PbBi2Se4 [R-3m, #166] by r²SCAN+rVV10 => calculated difference between the minimum direct gap and the fundamental band gap of the freestanding monolayer 0.19 eV, monolayer ionization potential 6.16 eV, vacuum potential step across an isolated monolayer 0.00 eV, calculated bulk-to-monolayer band-gap widening 0.49 eV, isolated-layer net areal moment density m/A 0 μB per nm²
LiGeI3 [P3m1, #156] by r²SCAN+rVV10 => calculated difference between the minimum direct gap and the fundamental band gap of the freestanding monolayer 0.00 eV, monolayer ionization potential 6.44 eV, vacuum potential step across an isolated monolayer 1.53 eV, calculated bulk-to-monolayer band-gap widening -0.26 eV, isolated-layer net areal moment density m/A 0 μB per nm²